DFT results

hydroxylated HfO$_2$ (monoclinic) (001), 7.6 bridging OH/nm^2, reaction O-H* + O-MoO2Cl* → (O)2MoO2* + HCl (later ligand exchange; following O-H* + MoO2Cl2 → O-MoO2Cl* + HCl; the grafted Mo is bonded to two O and one OH of the surface), 1.06 nm² surface cell by r²SCAN+rVV10 (remark: the saddle covers only part of the step) => TS distance between the H and Cl atoms that become bonded 2.77 Å, TS bond length of the O–H bond that is cleaved 0.97 Å, TS bond length of the Mo–Cl bond that is cleaved 3.21 Å, lower limit of the transition-state imaginary frequency 105 cm-1
H-passivated Si(111) with a single H on every outermost Si atom, reaction Si-H* + BCl3 → Si-BCl2* + HCl (ligand exchange on a hydrogen-ended surface), 1.15 nm² supercell by r²SCAN+rVV10 => saddle-point distance R(H···Cl) of the bond formed in the reaction 1.60 Å, saddle-point distance R(B···Si) of the bond formed in the reaction 2.19 Å, TS bond length of the scissile Si-H bond 1.88 Å, TS bond length of the scissile B-Cl bond 2.32 Å, lower limit of the transition-state imaginary vibrational frequency 698 cm-1
OH-terminated amorphous SiO$_2$ (4.1 OH/nm²), reaction O-H* + Si(nPr)Cl3 → O-Si(nPr)Cl2* + HCl (first ligand exchange), 1.45 nm² surface cell by r²SCAN+rVV10 (remark: one patch of a glass that a learned potential made) => TS distance between the H and Cl atoms that become bonded 2.52 Å, TS distance between the Si and O atoms that become bonded 1.91 Å, TS distance between the H and O atoms that become bonded 1.44 Å, transition-state interatomic distance of the O–H bond broken in the reaction, smaller of two values 0.98 Å, R(O-H) in the transition-state geometry, longer of the two bonds broken 1.04 Å, TS bond length of the Si–Cl bond that is cleaved 2.33 Å
4H-SiC(0001), with one H on each top Si atom, reaction Si-H* + Si2Cl6 → Si-Si(SiCl3)Cl2* + HCl (ligand exchange on a hydrogen-ended surface; SiCl3 = trichlorosilyl), 0.98 nm² supercell by r²SCAN+rVV10 (remark: on the hexagonally stacked one of this polytype's two terraces) => saddle-point distance R(H···Cl) of the bond formed in the reaction 1.65 Å, Si-Si distance at the transition state (a bond that the reaction forms) 3.21 Å, TS bond length of the scissile Si-H bond 2.02 Å, TS bond length of the scissile Si-Cl bond 2.74 Å, lower limit of the transition-state imaginary vibrational frequency 920 cm-1
hydroxylated ZrO$_2$(-111) in the monoclinic phase, with 4.5 bridging OH/nm², reaction O-H* + MoO2Cl2 → O-MoO2Cl* + HCl, 1.33 nm² supercell by r²SCAN+rVV10 (remark: the saddle covers only part of the step) => H–Cl separation at the saddle point for the bond that forms 2.21 Å, Mo–O separation at the saddle point for the bond that forms 2.03 Å, d$_{TS}$(O–H) of the bond cleaved in the reaction 0.98 Å, d$_{TS}$(Mo–Cl) of the bond cleaved in the reaction 3.49 Å, lower limit of the transition-state imaginary frequency 82 cm-1, ZPE correction to the transition-state energy, relative to the separated reactants 0.03 eV